crystal & case & method & remark & result \\
\hline
Al vacancy near the interface of pseudomorphic Al0.5Ga0.5N on GaN(0001) & 6.0-Å depth in Al0.5Ga0.5N relative to interface 2, where Al0.5Ga0.5N meets the (000-1) N-face of GaN, 4 bonds to N & HSE06 & one site in one model & net spin moment (charge state -2) 1 μB; shortest distance across the vacancy, N-N (charge state -2) 3.51 Å; largest Hirshfeld spin of one atom, on N (charge state -2) 0.74 μB \\
gas-phase dissociative ionization e⁻ + PMe2(NEt2) → PMe(NEt2) + CH3⁺ + 2 e⁻ & - & CCSD(T)//ωB97X-D3(BJ) & not checked against measurements & thermochemical threshold energy at 0 K 12.73 eV \\